First-principles data

| Crystal | Space group | System | Theory | Remark | Surface energy [J/m²] |
|---|---|---|---|---|---|
| La2BiTe(11-20) surface | R-3m, #166 | 9.2 Å thin film | PBEsol | - | 0.9 |
| BaSO4(100) surface | Pnma, #62 | 8.8 Å thin film | HSE06 | - | 0.5 |
| HfIrGe(100) surface | Pnma, #62 | 9.7 Å thin film | HSEsol | doubtful: it includes the strain energy of another functional's geometry | 2.2 |
| Ti2TaGe2(100) surface | P4/mbm, #127 | 6.8 Å thin film | HSE06 | doubtful: it includes the strain energy of another functional's geometry | 2.6 |
| NdRh2B2C(100) surface | I4/mmm, #139 | 5.7 Å thin film | vdW-DF2 | doubtful: it includes the strain energy of another functional's geometry | 1.4 |
| ZrCoSi(010) surface | P21/m, #11 | 5.7 Å thin film | SG4 | doubtful: it includes the strain energy of another functional's geometry | 2.7 |
| IrNi2Sb6 | P-31m | (10-10) surface, 11.5 Å film | r2SCAN | - | 0.9 |
| RuIr5(110) surface | P4/mmm, #123 | 3.8 Å thin film | PBEsol | - | 3.4 |
| Sc2Ag2SnS6(010) surface | C2/m, #12 | 16.7 Å thin film | PBEsol | - | 0.9 |
| HfMoN2(11-20) surface | P-6m2, #187 | 5.9 Å thin film | PBEsol | - | 2.5 |
| YCuS2(100) surface | Pnma, #62 | 13.3 Å thin film | PET-OMAD-S (machine-learned potential) | - | 0.5 |
| Sr2Pd2Ag(100) surface | P4/mbm, #127 | 18.5 Å thin film | SevenNet-l3i5 (machine-learned potential) | - | 0.5 |
| Hf2TiN3(100) surface | P21/m, #11 | 5.4 Å thin film | HSE06 | doubtful: it includes the strain energy of another functional's geometry | 2.6 |
| IrRhZnSn(110) surface | F-43m, #216 | 11.0 Å thin film | LDA | doubtful: it includes the strain energy of another functional's geometry | 1.6 |
| SrCuBiS3 | P21/m | (010) surface, 7.9 Å film | r2SCAN | - | 0.6 |
| PtSeTe(010) surface | P21/m, #11 | 9.8 Å thin film | HSE06 | doubtful: it includes the strain energy of another functional's geometry | 0.9 |
| Fe2CoNi3 | P-3m1 | (11-20) surface, 4.9 Å film | MACE-MPA-0 (machine-learned potential) | - | 2.4 |
| CaCu2As2 | P4/nmm | (100) surface, 6.2 Å film | r2SCAN+SOC | doubtful: it includes the strain energy of another functional's geometry | 0.8 |
| FrNa2P(100) surface | Pmmn, #59 | 5.0 Å thin film | PET-MAD-S 1.6 (machine-learned potential) | - | 0.3 |
| La3Co3Bi(0001) surface | P63/m, #176 | 4.2 Å thin film | r2SCAN | - | 0.9 |
| CaY3Zr2N6 | C2/m | (100) surface, 14.2 Å film | PET-OMAD-S (machine-learned potential) | - | 1.3 |
| Cs2SnHg2Te4(100) surface | C2/m, #12 | 8.1 Å thin film | PBEsol | - | 0.2 |
| NbGe2(0001) surface | P6422, #181 | 11.3 Å thin film | PBEsol | - | 2.0 |
| ZrAuIn | P63mc | (11-20) surface, 4.6 Å film | TM | doubtful: it includes the strain energy of another functional's geometry | 1.5 |